Calculated properties

We ran r²SCAN molecular dynamics on one impact of a neutral 5 eV F atom on Si(100)-(2×1), with one Br on each dimer atom (incident along the normal, on a line that passes 0.93 Å from Br 2.1 Å above the top and 0.70 Å from Si at the top, slab at 0 K, depths below the host's highest atom, negative above it) (remark: one trajectory, not a mean) and found that its projectile d_NN (t = 48.7 fs) is 2.44 Å, its projectile d_NN (t = 58.9 fs) is 2.59 Å, its projectile d_NN (t = 79.7 fs) is 1.90 Å, its projectile d_NN (t = 96.3 fs) is 1.75 Å, its projectile d_NN (t = 110.6 fs) is 2.47 Å and its projectile d_NN (t = 138.8 fs) is 3.44 Å.